| formula | symmetry | case | theory | remark | result |
|---|---|---|---|---|---|
| Si at the Σ7 (321)[-111] symmetric tilt grain boundary in fcc Cu | - | substituting for Cu 0.5 Å from the boundary plane, one solute atom per 0.96 nm² | r2SCAN | this method missed its lab check | energy change on moving the solute from a substitutional site in bulk Cu to the segregation site -0.12 eV |
| aluminum at the coherent heterophase boundary joining the (111) plane of rhodium to the (0001) plane of ruthenium | - | energetically preferred site, coverage of one solute per 0.75 nm², surface cells matched 1:1, misorientation 0°, Ru in-plane strains -0.6% and -0.6% | r2SCAN | an idealized interface, with no sites tried inside the Ru | distance from the Al solute to the nearest Rh atom 2.67 angstrom; Bader partial charge of the Al impurity atom 2.09 e; Al solute Voronoi volume 13.7 Å^3 |
| suspended 6-cation-layer-thick TiO2 membrane cut parallel to the (101) plane of anatase (I41/amd) | - | 2×1 cell, bare, 1 Hf_Ti per 39 Å² cell, dopants in the outermost cation layer | one-shot HSE06 on r²SCAN+rVV10 orbitals and geometries | not checked against measurements; the k-mesh can miss a band edge | ionization energy (IE) on the side nearer the dopant atoms 8.54 eV; ionisation energy of the far face 8.40 eV |
| a free-standing (101) film of 6 cation layers cut from tetragonal (P42/nmc) ZrO2 | - | indexed on a 3.6 × 3.6 × 5.2 Å cell, with 2 H2O taken up on each face, doped with 1 Ti for Zr per 45 Å² cell, dopants in the second cation layer | r²SCAN on r²SCAN+rVV10 geometries | not checked against measurements; sensitive to the arrangement of H | Δ(E_vac,near − E_vac,far) on doping (faces near to and far from the dopants) 0.17 eV |
| uncovered (110) face of tantalum | - | surface Ta atom (bonded to 14 Ta, and to N of the adsorbate; 2.2 Å below the adsorbate-free surface's top heavy atom) beside reacted NO (split into N (on Ta) and O (on Ta)), surface coverage 0.81 nm⁻² | r²SCAN+rVV10 | other products may be lower | length of the shortest tantalum–tantalum bond 2.84 angstrom; Ta-Ta bond length (max) 3.36 angstrom; r(Ta_surf–N_ads) 2.41 angstrom |
| the aqueous cleavage of the Ge-Si bond of GeH2(SiH3)-SiH3 (a cluster model of SiGe) by F⁻ | - | 1 further explicit water, etchant at 1 mol/L, direct path with no adduct | ωB97M-V/C-PCM//B3LYP-D4 | this method missed its lab check; with so few waters the separated reactants lie too high, so the etchant seems too reactive | Gibbs free energy of the reactant complex relative to the separated reactants at 25 °C 32.0 kJ mol⁻¹; Gibbs energy of the first transition state relative to the separated reactants (Ge-F forms, Ge-O forms and Ge-Si breaks, 25 °C) 125.9 kJ/mol; intermediate free energy referenced to the free reactants (bond broken, entering group bonded to the centre, 25 °C) 116.8 kJ mol⁻¹; TS2 free energy referenced to the free reactants (H-transfer step, T = 25 °C) 128.9 kJ mol⁻¹; ΔG of the product complex vs. separated reactants (25 °C) 33.2 kJ mol⁻¹ |
| Si2CN4 | Aea2 | interstitial Cu | DD-RSH-CAM | a lower state may be missing; less sure for a partly filled d or f shell; the carriers may be the host's own; a charge may not be stable; this method missed its lab check | triple acceptor level (2-/3-) above E_v 6.01 eV; triple acceptor level (2-/3-) below E_c 1.45 eV |
| a free-standing (001) film of 4 cation layers cut from polar orthorhombic (Pca21) Hf0.5Zr0.5O2 | - | polar axis c, Hf and Zr in alternate planes, with 2 H2O taken up on each face per 26 Å² cell | HSE06 on r²SCAN+rVV10 geometries | not checked against measurements; it may have no barrier to the lower form; sensitive to the arrangement of H; only metastable; the k-mesh can miss a band edge | IP of the P+ surface 5.18 eV; ionization potential of the negatively polarized surface 5.84 eV; P+ surface electron affinity 0.71 eV; electron affinity E_vac − E_C on the side with negative bound polarization charge 1.37 eV; calculated bandgap (counting any surface states) 4.47 eV |
| a free-standing (10-10) film of 4 cation layers cut from hexagonal (P-3m1) La2O3 | - | indexed on a 3.9 × 3.9 × 6.1 Å cell, 2×1 cell, with 2 H2O taken up on each face per 48 Å² cell | PBEsol on r²SCAN+rVV10 geometries | the same calculation in r2SCAN+rVV10 missed its lab check | surface energy γ (mean of both faces, relative to the crystal and free H2O at 0 K) 0.02 J m-2 |
| Ru | P63/mmc | F-N pair (F off-centre on a vacant Ru site and interstitial N), 96-site supercell | RPBE on rescaled r²SCAN geometries | not checked against measurements; may include binding to the vacancy beside F; the interaction reaches far, so further shells and periodic images may matter | maximum binding energy among the configurations examined (attraction positive) 1.210 eV |
| gaseous Ru((CH3)3CNH)Cl3 | - | - | r²SCAN-D4//ωB97X-D3(BJ) | - | triplet energy relative to the singlet state 18.1 kJ mol⁻¹ |
| polar Pca2₁ phase of ZrO2 with 12.5 cat.% La and 6.25 cat.% W | - | 0 GPa, Zr26La4W2O64 quasirandom supercell, single configuration | r²SCAN+rVV10 | - | average low-frequency dielectric constant at constant strain 29.6; clamped static relative permittivity along a (long axis) 23.1; ε_22^S (static) 32.9; κ along the polar axis c (static, fixed strain) 32.7 |
| uncovered (110) face of tungsten | - | N atom (bonded to H, C and N, and to W of the surface) of intact adsorbed benzotriazole, surface coverage 0.88 nm⁻² | PBEsol ΔSCF on r²SCAN+rVV10 geometries | its lab check passed, but had no case like this | binding energy of the N 1s photoemission line (zero at the Fermi level, calibrated using one measured line) 400.66 eV |
| CO2 adsorbed on the bare (0001) facet of Ti | - | not dissociated, surface concentration 0.84E14 cm-2 | rev-vdW-DF2 | the same calculation in r2SCAN+rVV10 missed its lab check; the program warned about an electronic state | E_ads (negative for stable adsorption) -3.73 eV |
| zinc-blende boron nitride | - | germanium diffusing interstitially, path: the lowest for long-range travel, charge +2 | HSE06 | a rival form or path lies close; not checked against measurements | volume of migration, defined as +∂E_m/∂p 0.1 Å^3; strain derivative of the migration barrier for biaxial strain in the (001) plane (tensile positive), minimum over orientations -65 meV/%; maximum ∂E_m/∂ε_biax over orientations, (001) plane, tensile strain positive 36 meV/%; lowest (signed) strain coefficient of the migration energy among orientations, under uniaxial tension along [110] -355 meV/%; (∂E_m/∂ε)_max over orientations, uniaxial stress along [110], tension positive 290 meV/% |
| TaN | P-6m2 | interstitial P, most stable site, P takes a site of N and pushes that atom out, P next to 1 N and 6 Ta, host N displaced off the lattice sites, P taken from PH3 with release of H2 | r2SCAN | not checked against measurements; the small cell strains the interstitial, raising its energy | solution energy without ZPE correction 7.28 eV; ZPE-corrected solution energy 7.13 eV |